Calculated properties

* KNaFe₂Se₄ (I4̄): r²SCAN+rVV10 mass per unit volume 3.80 g/cm³, decomposition energy (negative if stable) 69 meV/atom, crystal binding energy relative to isolated atoms 3.61 eV per atom
* lithium zinc antimonide (P6₃mc): PBE mass per unit volume 5.16 g/cm³, crystal binding energy relative to isolated atoms 2.18 eV per atom; vs lab value: LiZnSb (GaGeLi type, P63mc): density 5.222 g/cm³
* NiMn2Se3 (P63/mcm): r²SCAN+rVV10 mass per unit volume 6.06 g/cm³, decomposition energy (negative if stable) 66 meV/atom, crystal binding energy relative to isolated atoms 3.99 eV per atom
* 2H-LiTaS₂ (P6₃/mmc): r2SCAN mass per unit volume 6.67 g/cm³, decomposition energy (negative if stable) -48 meV/atom, crystal binding energy relative to isolated atoms 5.31 eV per atom
* Pt₅Bi₄Te₂ (P3̄m1): r²SCAN+rVV10 mass per unit volume 13.37 g/cm³, decomposition energy (negative if stable) 39 meV/atom, crystal binding energy relative to isolated atoms 4.44 eV per atom, density of states at the Fermi level 0.47 per eV per atom
* NaIr₄Ga₂ (P4₂/mnm): r2SCAN mass per unit volume 13.59 g/cm³, crystal binding energy relative to isolated atoms 5.18 eV per atom, density of states at the Fermi level 0.73 per eV per atom
* LiAlSi₃O₈ (P1): r2SCAN mass per unit volume 2.20 g/cm³, crystal binding energy relative to isolated atoms 6.23 eV per atom; vs lab value: LiAlSi3O8 (Li-felspar (tetragonal)): density 2.405 g/cm³ (composition close to LiAlSi3O8, made from albite and LiCl)
* GdPtSb (F4̄3m): r2SCAN mass per unit volume 10.81 g/cm³, decomposition energy (negative if stable) -155 meV/atom, crystal binding energy relative to isolated atoms 5.38 eV per atom
* InAlSi₂O₆ (Cc): r2SCAN mass per unit volume 2.76 g/cm³, decomposition energy (negative if stable) 63 meV/atom, crystal binding energy relative to isolated atoms 5.97 eV per atom
* CsRbO (P2/m): r²SCAN+rVV10 mass per unit volume 4.35 g/cm³, decomposition energy (negative if stable) 29 meV/atom, crystal binding energy relative to isolated atoms 2.62 eV per atom
* W₉In (P4/mmm): r2SCAN mass per unit volume 17.93 g/cm³, decomposition energy (negative if stable) 173 meV/atom, crystal binding energy relative to isolated atoms 7.24 eV per atom, density of states at the Fermi level 0.43 per eV per atom
* vanadium sesquioxide (Pbcn): r²SCAN+U mass per unit volume 5.06 g/cm³; vs lab value: V2O3 (R-3c): density 4.87 g/cm³ (293 K)
* ScFeB₄ (Cmmm), non-spin-polarized: PBE mass per unit volume 4.62 g/cm³, crystal binding energy relative to isolated atoms 6.34 eV per atom, density of states at the Fermi level 0.30 per eV per atom
* MgFe₃O₅ (Cmcm): r²SCAN+U mass per unit volume 5.03 g/cm³
* SiI₂ClF₅ (P1): r²SCAN+D4 mass per unit volume 3.35 g/cm³
* TlAuBr₃ (C2/m): r²SCAN+rVV10 mass per unit volume 6.81 g/cm³, decomposition energy (negative if stable) 2 meV/atom, crystal binding energy relative to isolated atoms 2.63 eV per atom
* K₄Ra₂SnAs₄ (Cc): r2SCAN mass per unit volume 4.25 g/cm³, decomposition energy (negative if stable) -36 meV/atom, crystal binding energy relative to isolated atoms 2.73 eV per atom
* Cs₃MnBr₅ (I4/mcm): r²SCAN+U mass per unit volume 3.89 g/cm³, decomposition energy (negative if stable) -6 meV/atom; vs lab value: density 3.95 g/cm³ (Cs3CoCl5 type, X-ray density, X-ray powder diffraction)
* BiTiS₂ (P6₃/mmc): r2SCAN mass per unit volume 6.07 g/cm³, decomposition energy (negative if stable) 35 meV/atom, crystal binding energy relative to isolated atoms 4.31 eV per atom, density of states at the Fermi level 0.58 per eV per atom
* double perovskite Ba₂MgUO₆: r2SCAN mass per unit volume 7.12 g/cm³, crystal binding energy relative to isolated atoms 6.14 eV per atom
* MnNi₄In (F4̄3m): r2SCAN mass per unit volume 8.80 g/cm³, crystal binding energy relative to isolated atoms 4.17 eV per atom, density of states at the Fermi level 0.603 per eV per atom
* beryllium phosphide (I4̄2d): r2SCAN mass per unit volume 2.25 g/cm³, decomposition energy (negative if stable) -93 meV/atom, crystal binding energy relative to isolated atoms 3.97 eV per atom; vs lab value: Be3P2 (bixbyite, Ia-3): density 2.26 g/cm³
* Ba2Mn(HPO4)2(H2PO4)2 (P21/c): r²SCAN+U+rVV10 mass per unit volume 3.68 g/cm³, decomposition energy (negative if stable) -8 meV/atom
* Ti₂TaOs₃Si₃ (Ima2): PBE mass per unit volume 11.80 g/cm³, decomposition energy (negative if stable) 11 meV/atom, crystal binding energy relative to isolated atoms 7.09 eV per atom, density of states at the Fermi level 0.55 per eV per atom
* ZrH₂Si₂O₅ (C2): r²SCAN+rVV10 mass per unit volume 2.43 g/cm³, decomposition energy (negative if stable) 209 meV/atom, crystal binding energy relative to isolated atoms 5.79 eV per atom
* LiY4Sn4 (P21/c): PBE mass per unit volume 5.69 g/cm³, decomposition energy (negative if stable) 28 meV/atom, crystal binding energy relative to isolated atoms 4.16 eV per atom, density of states at the Fermi level 0.62 per eV per atom
* Li₂PtO₂ (Immm), non-spin-polarized: r2SCAN mass per unit volume 7.66 g/cm³, crystal binding energy relative to isolated atoms 4.37 eV per atom
* SrFe₂O₄ (P2₁/m): r²SCAN+U mass per unit volume 4.76 g/cm³, decomposition energy (negative if stable) 46 meV/atom
* GdCrS₃ (Pnma): PBE mass per unit volume 5.54 g/cm³, decomposition energy (negative if stable) 11 meV/atom, crystal binding energy relative to isolated atoms 4.80 eV per atom; vs lab value: GdCrS3 (monoclinic, P21/c): density 5.29 g/cm³ (X-ray density)
* NaYCl4 (P2/c): PBE mass per unit volume 2.44 g/cm³, decomposition energy (negative if stable) -1 meV/atom, crystal binding energy relative to isolated atoms 4.02 eV per atom
* Rb₂LiLaH₆ (Fm3̄m), non-spin-polarized: r2SCAN mass per unit volume 2.93 g/cm³, crystal binding energy relative to isolated atoms 2.38 eV per atom
* RbSn2Br5 (I4/mcm): r²SCAN+rVV10 mass per unit volume 4.71 g/cm³, decomposition energy (negative if stable) -17 meV/atom, crystal binding energy relative to isolated atoms 3.06 eV per atom